With unimolecular rate theory on PBE0-D3(BJ), we obtain for gaseous Al(N(CH3)2)2Br (N$_{2}$ bath gas at 100 Pa, reactant at 10 Pa) (remark: the same calculation in ωB97M-V missed its lab check on main-group rates) a log10 k$_{uni}$ (k$_{uni}$ in s⁻¹, summed over all one-step decomposition channels) at 100 °C of -10.2, a log10 k$_{uni}$ (k$_{uni}$ in s⁻¹, summed over all one-step decomposition channels) at 200 °C of -5.2, a log10 k$_{uni}$ (k$_{uni}$ in s⁻¹, summed over all one-step decomposition channels) at 300 °C of -1.9, a log10 k$_{uni}$ (k$_{uni}$ in s⁻¹, summed over all one-step decomposition channels) at 400 °C of 0.4 and a temperature for a total one-step unimolecular decomposition rate of 0.01 s⁻¹ of 295 °C. Calculations on gaseous Al(CH3CH(CH2)CH3)2(EtCp) (10 Pa in 100 Pa of N2) with unimolecular rate theory on ωB97M(2)//PBE0-D3(BJ) (remark: the same calculation in ωB97M-V missed its lab check on main-group rates) yield a log10 k$_{uni}$ (k$_{uni}$ in s⁻¹, summed over all one-step decomposition channels) at 100 °C of -7.3, a log10 k$_{uni}$ (k$_{uni}$ in s⁻¹, summed over all one-step decomposition channels) at 200 °C of -3.0, a log10 k$_{uni}$ (k$_{uni}$ in s⁻¹, summed over all one-step decomposition channels) at 300 °C of -0.1, a log10 k$_{uni}$ (k$_{uni}$ in s⁻¹, summed over all one-step decomposition channels) at 400 °C of 1.9 and a temperature for a total one-step unimolecular decomposition rate of 0.01 s⁻¹ of 230 °C.